Calculated properties

Task: estimate the r2SCAN+rVV10 result for M'-type YTaO4 (relaxed from the Pc structure).
Answer: energy relative to the P2/c structure 0.00 meV/atom